Crystal	Theory	Mo-Cl distance in the transition state (breaking bond) [Å]	Magnitude of the transition state's imaginary frequency (rigid slab) [cm-1]	Net Bader charge on the adsorbate in the transition state [e]	Zero-point correction to the forward barrier [eV]
loss of one Cl atom from adsorbed MoOCl to the Mo(111) surface, leaving MoO* and Cl*	rev-vdW-DF2	3.17	67	-1.16	-0.02